First-principles data

Compound & Space group & Case & Method & Result \\
\hline
RuP$_4$ & P4$_1$2$_1$2, tetragonal & temperature: 600, grain: 50 & r²SCAN & phonon thermal conductivity κ$_{ph}$ in the direction where it is highest, from the Boltzmann equation with r2SCAN at 600 K 7.55 W/mK; average LTC at 600 K excluding isotope scattering, from r2SCAN Boltzmann transport calculations 7.56 W/mK; four-phonon scattering fraction for heat-carrying modes at 600 K from the Boltzmann transport equation with r2SCAN 7.0 %; Λ at κ$_{cum}$/κ$_L$ = 0.5 (r2SCAN phonon BTE, 600 K) 38.7 nm; aa component of the lattice thermal conductivity tensor at 600 K (BTE with r2SCAN force constants) 7.55 W/mK; phonon thermal conductivity along b at 600 K from r²SCAN Boltzmann transport calculations 7.55 W/mK \\
NbTiN$_2$ & P6$_3$/mmc, hexagonal & (10$\bar{1}$3) facet & PBEsol & surface energy γ 2.06 J m⁻² \\